Calculated properties

crystal  space group  case  functional  result
CdAg₂SiTe₄(100) slab  I-42m  t_film = 12.5 Å  hybrid DFT (HSE06)  computed smallest direct gap 1.647 eV
Ti₃Ba₄O₁₀  Fmm2  O-site S (S_O) (site 2 of 4), 1 out of 20  DFT (r2SCAN)  lattice constant a 5.644 Å; lattice constant b 33.16 Å; lattice constant c 5.651 Å; mean distance from the doped site to its nearest neighbour 3.088 Å; change in volume per atom 11.15 %